Calculated properties

Q: What does r2SCAN give for a V_{O} center in wurtzite BeO (charge -2) (remark: such values missed their lab check, which had only other elements)?
A: The Be 1s binding-energy shift from the defect-free crystal in the initial-state approximation (average of 2 atoms 1.2 Å from the defect center) is -1.57 eV, the initial-state chemical shift of the beryllium 1s binding energy for one atom 1.6 Å from the centre of the defect, referenced to the perfect lattice is -1.23 eV, the initial-state chemical shift of the beryllium 1s binding energy for one atom 1.7 Å from the centre of the defect, referenced to the perfect lattice is -2.23 eV and the initial-state chemical shift of the beryllium 1s binding energy for one atom 2.1 Å from the centre of the defect, referenced to the perfect lattice is -2.59 eV.